{"compound": "NiAl intermetallic", "space_group": "#221", "system": "randomly distributed substitutional Pd on Ni sites, 25.0 defects per 100 lattice sites, i.e. 50% of the Ni sublattice", "method": "r2SCAN on PBEsol geometries", "density of states at the Fermi level [states/(eV atom)]": 0.34}
{"compound": "Si substituting for Ni at the coincidence interface of Si-terminated NiSi2(111) with O-terminated α-quartz SiO2(0001)", "system": "substituting on the most compressed Ni site, antisite coverage 1 atom/0.88 nm², coincidence of 7:4 surface cells, twist angle 19.1°, in-plane strain in SiO2 of 2.4% and 2.4%", "method": "r2SCAN", "remark": "not checked against measurements; an idealized interface, with no sites tried inside the SiO2; the partner has distorted", "segregation energy from a substitutional site in bulk NiSi2 (negative if bound) [eV]": 0.07}
{"compound": "bulk diffusion of N in Ir", "method": "RPBE", "remark": "the same calculation in r2SCAN missed its lab check", "migration barrier of the interstitial N [eV]": 2.01}
{"compound": "single GaSe-type AlS layer on a single HfS2 layer in parallel orientation and AbC BccB registry", "system": "site letters run upward, cations lowercase and anions uppercase, layers constrained to equal in-plane lattice constants", "method": "optB86b-vdW", "remark": "not checked against measurements", "energy relative to AbC AbbA stacking [meV per unit cell]": 13.73, "interlayer spacing between the facing atomic planes [Å]": 3.143, "electrostatic potential step (vacuum above minus below) [mV]": 27.3, "interlayer shear mode of rigid layers [cm-1]": 14.5, "interlayer breathing mode of rigid layers [cm-1]": 36.8}
{"compound": "titanium silicide (TiSi2)", "space_group": "#63", "system": "Si-site Zn, most stable of the symmetry-inequivalent sites, chemical-potential limits from the pure elements or the onset of spontaneous vacancies, other compounds neglected", "method": "r2SCAN", "remark": "not checked against measurements", "solution energy (Ti-rich, Zn from bulk Zn) [eV]": -0.67, "solution energy (Si-rich, Zn from bulk Zn) [eV]": 0.04}
{"compound": "HfSiO4", "space_group": "#141", "system": "N-Si pair (N_{O}–Si_{Hf}), ground-state structure at each charge state q", "method": "HSE06", "remark": "not checked against measurements", "change in formation energy at a hydrostatic volume change of -1.5% (charge +1, Fermi level at the valence band top) [meV]": -207, "change in formation energy at a hydrostatic volume change of +1.5% (charge +1, Fermi level at the valence band top) [meV]": 163, "change in formation energy at -2% biaxial strain in the (001) plane (charge +1, Fermi level at the valence band top) [meV]": -763, "change in formation energy at -1% strain under uniaxial stress along [100] in the most favourable orientation (charge +1, Fermi level at the valence band top) [meV]": -180, "change in formation energy at +1% strain under uniaxial stress along [100] in the most favourable orientation (charge +1, Fermi level at the valence band top) [meV]": 119}
{"compound": "amorphous In-Ga oxide (In:Ga = 3:1)", "system": "O atom (bonded to 3 In and 1 Ga; 2.56 Å from the defect) at interstitial H (charge +1; as a hydroxyl; nearest metals In at 2.6 Å, Ga at 2.6 Å, Ga at 2.7 Å, In at 2.9 Å and In at 2.9 Å)", "method": "r2SCAN", "remark": "not checked against measurements; a learned potential made the glass; without the cell's charged background, about 0.2 eV higher per unit of positive charge; with the core hole its sign may differ", "initial-state O 1s binding-energy shift (relative to its element's mean in the defect-free film) [eV]": 0.26, "initial-state O 1s binding-energy shift (relative to the same atom without the defect) [eV]": 0.08}
{"compound": "an O vacancy near the interface of nitrided SiO2 on Si(110)", "system": "3.4 Å into the amorphous SiO2 from interface 1, at a site bonded to 2 Si", "method": "TASK", "remark": "one site in one model; the same calculation in HSE06 missed its lab check", "effective correlation energy U (charge +1) [eV]": -1.53}